Calculated properties

## NP-LaPdSn, r2SCAN-relaxed structure, b < a < c
PBEsol + Boltzmann transport with a constant mean free path results
remark: not checked against measurements
transverse orbital magnetoresistance Δρ/ρ (averaged over three axes, with field times mean free path at 100 T nm): 3.2 %
transverse orbital magnetoresistance Δρ/ρ (averaged over three axes, with field times mean free path at 1000 T nm): 62 %
longitudinal orbital magnetoresistance Δρ/ρ (averaged over three axes, with field times mean free path at 100 T nm): 1.4 %
longitudinal orbital magnetoresistance Δρ/ρ (averaged over three axes, with field times mean free path at 1000 T nm): 23 %

## clean monoclinic HfO2(-111) surface, C atom (bonded to 3 H and In; C-In 2.18 Å) of intact adsorbed InMe3, θ = 0.76 nm⁻²
PBEsol ΔSCF on r2SCAN+rVV10 geometries results
remark: its lab check passed, but had no case like this
core-level C 1s binding energy (from the vacuum level of the adsorbate-free surface, calibrated to one measured line): 288.81 eV

## diamond cubic elemental silicon (Fd-3m), complex of an interstitial hydrogen atom and a substitutional carbon atom, charge -1, C3v symmetry, local vibrational mode: the highest of 4, mainly a stretch of C-H
r²SCAN results
remark: rough, as the stretch pulls hard on its neighbours
harmonic wavenumber: 2243 cm-1
harmonic wavenumber (64-site cell, one k-point): 2256 cm-1
harmonic wavenumber (D in place of the defect's H): 1647 cm-1
harmonic wavenumber (¹³C in place of ¹²C at the defect's C): 2236 cm-1

## amorphous InGaZnO_x (In/Ga/Zn molar ratio 3/1/1), In atom (bonded to 5 O; 3.06 Å from the defect) at an O vacancy holding one H (charge +1; as H on metal; the missing O was bonded to 2 In and 1 Zn; nearest metals In at 1.8 Å, Zn at 1.9 Å, In at 2.1 Å, In at 3.3 Å and Zn at 3.4 Å)
LAK on r2SCAN geometries results
remark: such values missed their lab check, which had only other elements; a learned potential made the glass; includes a lasting rearrangement of the glass; the sign means little, as η is near 1
quadrupole coupling C_Q of ¹¹⁵In: -95 MHz

## the gas-phase abstraction MoBr4 + CH3 → MoBr3 + CH3Br
ωB97M-V//ωB97X-D3(BJ) results
Eckart tunneling factor at the highest transition state (100 °C): 1.1
Eckart tunneling factor at the highest transition state (200 °C): 1.1
Eckart tunneling factor at the highest transition state (300 °C): 1
Eckart tunneling factor at the highest transition state (400 °C): 1

## low quartz (silicon(IV) oxide), complex of an interstitial hydrogen atom and a vacancy on the oxygen sublattice, charge 0, spin 1/2, about C1 symmetry, nucleus: H with 1 Si at 1.45 Å, part of the defect, 2.79 Å from the atom with the most spin
DD-PBE0 on HSE06 geometries results
remark: this charge is never the stable one
isotropic ¹H hyperfine coupling a: 0.91 MHz
axial ¹H hyperfine coupling b (A∥ = a + 2b): 1.52 MHz
net spin on the atom (in its Voronoi cell): 0.001 electrons

## initially bare Ni(111), after adsorbing 1.6 Cl per nm², reaction Cl(g) → Cl(surface), 0.62 nm² cell
r2SCAN+rVV10 results
remark: this method missed its lab check
mean reaction energy (from zero up to this coverage): -3.87 eV

## bare TiN(100) versus amorphous SiO2 with 4.1 OH per nm², initial uptake of (2,4-dimethylpentadienyl)(ethylcyclopentadienyl)ruthenium after the inhibitor butylphosphonic acid (100 Pa; a layer with a one-molecule gap in each cell wherever it stays), precursor at 10 Pa
transition-state theory on optB88-vdW//r2SCAN+rVV10 (no better than guessing on published processes) results
remark: r2SCAN+rVV10 missed its lab check on sticking probabilities; first steps on ideal surfaces, not a film's selectivity; one patch of a glass that a learned potential made; the slab has a lower form; this approach missed its lab check on selectivity; uptake on SiO2 is rough; uptake on TiN(100) may be too low
log10 of the uptake rate on TiN(100) over that on SiO2 (150 °C): -46.8
log10 of the uptake rate on TiN(100) over that on SiO2 (250 °C): -36.9
log10 of the uptake rate on TiN(100) over that on SiO2 (350 °C): -31.7

## gaseous Ga(PH3)⁻, triplet, anion of: (phosphine)gallium
ωB97X-D3(BJ) results
Ga-P distance: 2.554 Å

## reaction Ir(EtCp)(chd)* + O* → Ir(chd)* + cyclo[C(CH2CH3)(O)CHCHCHCH]* on Ir(111), chd: 1,3-cyclohexadiene
harmonic transition-state theory on rev-vdW-DF2 results
remark: this method missed its lab check on barriers; the path may rise further; only an estimate, as no saddle converged
log10 of the forward rate constant in s⁻¹ (200 °C, per site at unit coverages): 2.9
log10 of the forward rate constant in s⁻¹ (300 °C, per site at unit coverages): 4.7
log10 of the forward rate constant in s⁻¹ (400 °C, per site at unit coverages): 5.9
log10 of the backward rate constant in s⁻¹ (300 °C, per site at unit coverages): -16.6

## H_i defect in amorphous In-Ga-Zn oxide, cation ratio In:Ga:Zn = 10:1:1
DD-PBE0 results
remark: a learned potential made the glass; leaves out levels buried in the valence band
standard deviation over sites of the filled Kohn-Sham level of H (charge -1): 0.17 eV

## elementary reaction Ru(acac)3(ads) → Ru(CH3C(O)CHC(CH2)O)(acac)2(ads) + H(ads) on the Ru(10-15) surface, acac: acetylacetonate
r2SCAN+rVV10//rev-vdW-DF2 results
remark: this method puts whole depositions too far uphill
reaction energy (each species adsorbed separately): -0.89 eV

## gas-phase electron-impact dissociative ionization e + POF2 → POF⁺ + F + 2e
PBE0-D3(BJ)//ωB97X-D3(BJ) results
remark: not checked against measurements
thermochemical threshold energy at 0 K: 15.10 eV

## gas-phase ion-pair formation e⁻ + Cu(acac)(NH3) → Cu(NH3)⁺ + acac⁻ + e⁻, acac: acetylacetonato
B2GP-PLYP-D3(BJ)//ωB97X-D3(BJ) results
remark: not checked against measurements
thermochemical threshold energy at 0 K: 7.19 eV

## amorphous In-Ga-Zn oxide (In:Ga:Zn = 2:2:1), In atom (bonded to 6 O; 2.86 Å from the defect) at interstitial H (charge +1; as a hydroxyl; nearest metals In at 2.6 Å, In at 2.8 Å, In at 2.9 Å, In at 3.0 Å and Ga at 3.1 Å)
LAK on r2SCAN geometries results
remark: such values missed their lab check, which had only other elements; a learned potential made the glass
quadrupole coupling C_Q of ¹¹⁵In: -238 MHz

## baddeleyite (zirconium oxide), lanthanum incorporated on the zirconium sublattice, charge 0, spin 1/2, about C1 symmetry, nucleus: Zr with 7 O at 2.01 to 2.34 Å, 2.12 Å from the atom with the most spin
DD-PBE0 on HSE06 geometries results
remark: a lower, rearranged state exists; the isotropic part lacks core polarization
axial ⁹¹Zr hyperfine coupling b (A∥ = a + 2b): -1.12 MHz